DFT results

Crystal; Symmetry; System; Functional; Remark; Result
La3Ga2Ge4(0 0 1) surface; C2/m, No. 12; 8.5 Å film; r2SCAN; -; vacuum work function 3.93 eV
Ba3Sr3Ir3AlGa2; Cm, No. 8; -; PBEsol; -; atomic volume 33.5 A^3/atom
ZrV19Mo4Si8; I-4m2, No. 119; -; r2SCAN; -; "cell length a 9.482 Å; length of lattice vector c 9.523 Å"
Ta2Pd; P4/nmm, No. 129; -; r2SCAN; -; "cell length a 3.287 Å; length of lattice vector c 9.391 Å"
RbLiCrO4; P63, No. 173; F_O (5-fold site), 1 in 24; r²SCAN+rVV10; -; ΔE_sub -0.49 eV
HfPd9Bi2; P4/mmm; neutral N interstitial, 24-atom cell, from the pure elements; rMS-RPBEl; doubtful: it includes the strain energy of another functional's geometry; defect formation enthalpy ΔH_f 1.74 eV
ZrTi2In5; I4/mmm, No. 139; Zr_In^{0} (next to 6 In, 4 Ti and 2 Zr), 32-atom cell; BEEF-vdW; -; DOS within ~0.4 eV of E_F 0.685 states/eV per atom
NaHgSe; C2/m, No. 12; -; r²SCAN+SOC; -; electron effective mass m* 0.25 m0
Ni3AgSn2Bi; Cm; -; r2SCAN; -; ΔE_f 0.03 eV/atom
Y3MoC3; Cmcm, No. 63; La_Y (site 1 of 2), 16.7% La; HSE06; -; DOS within ~0.4 eV of E_F 0.309 states/eV per atom
Li3Ag3Au5; Cm; -; vdW-DF-cx; doubtful: it includes the strain energy of another functional's geometry; ΔE_f -0.27 eV/atom
Cr; Pm-3n; Nb substituting for Cr (14-fold site), 1 in 32; r2SCAN; -; "cell length a 4.537 Å; mean distance between the dopant and its 14 nearest neighbours 2.687 Å; ΔV_atom/V_atom 1.900 %"
hafnium disilicide; C2/c, No. 15; Zn_Si (next to 6 Hf and 2 Si), 1 in 20; PET-OMat-S (machine-learned potential); -; ΔE_sub 0.26 eV
Hf2Ta3; C2/m; (001) surface, 14.5 Å film; LDA (VWN); doubtful: it includes the strain energy of another functional's geometry; γ_surf 2.30 J/m^2
V6Cr7; R-3m, No. 166; Zr_V (15-fold site), 1 in 24; mBEEF; doubtful: it includes the strain energy of another functional's geometry; ΔE_sub 0.45 eV
CaCdI4; C2/m, No. 12; -; PET-OMAD-S+D3(BJ) (machine-learned potential); -; "G_Hill 9.84 GPa; Young's modulus (Voigt–Reuss–Hill average) 25.39 GPa; Poisson's ratio from the Hill-averaged bulk and shear moduli 0.290"
TiVO3; P21/m, No. 11; -; r2SCAN; -; "DOS within ~0.2 eV of E_F 0.349 states/eV per atom; spin polarization ratio near the Fermi energy 47.79 %; largest atomic spin magnetic moment 0.249 μB"
YAlGe2O7; C2; neutral O interstitial, 33-atom cell, from the pure elements; MACE-MPA-0 (machine-learned potential); -; defect formation enthalpy ΔH_f 1.17 eV
Ti3Se4; P63/m, No. 176; -; r2SCAN; -; "cell length a 9.891 Å; length of lattice vector c 3.582 Å"
Ba2LaRh(1 0 0) surface; P4/nmm, No. 129; 12.3 Å film; PBEsol; -; vacuum work function 2.49 eV
ZnInGaSe2Te2; C2, No. 5; -; HSE06; -; calculated energy band gap 1.75 eV
TiNbSi4(0 0 1) surface; C2/m, No. 12; 21.5 Å film; LDA; -; vacuum work function 4.46 eV
La2Pt3NiIn2(11-20) surface; P3m1, No. 156; 4.6 Å film; r²SCAN+rVV10; doubtful: it includes the strain energy of another functional's geometry; γ_surf 1.20 J/m^2
PbMn2Br6; -; Cl_Br (next to 3 Mn) in a sheet, 1 in 18; HSE03; -; E_vac − E_VBM 7.33 eV
SrTiN2; -; (100)-oriented film, about 10 Å thick, with Hf for the outermost Ti; LDA; -; E_vac − E_CBM 2.30 eV
Hf3Zr3CN3; Cm, No. 8; Bi_Hf (next to 3 N), 1 in 9; MS-B86bl; -; DOS within ~0.4 eV of E_F 0.417 states/eV per atom
cadmium sulfide; R3m, No. 160; H_i^{0}, 24-atom cell; r²SCAN+D3(BJ); doubtful: the moment doesn't fit the electron count, so bands are partly filled on this k-mesh; "net spin magnetic moment per cell 0.778 μB; largest atomic spin magnetic moment 0.149 μB"
lanthanum scandate(11-20) surface; P-6m2, No. 187; 17.8 Å film; TPSS; doubtful: it includes the strain energy of another functional's geometry; γ_surf 1.67 J/m^2
Ba2As(1 0 0) surface; I4/mmm, No. 139; 12.3 Å film; v2-sregTM; -; vacuum work function 2.38 eV
YLuO3; R-3, No. 148; -; PBEsol; doubtful; hole conductivity effective mass (directional harmonic mean) 2.399 m0
Y2I3; C2/m, No. 12; Zr_Y (9-fold site), 1 in 12; r²SCAN+D3(BJ); -; "net spin magnetic moment per cell 1 μB; largest atomic spin magnetic moment 0.940 μB"
Ca2Ga3Al; -; (010) film, about 9 Å thick (on the ordered crystal's own axes), with Zn for the outermost Al; r2SCAN; -; vacuum work function 3.72 eV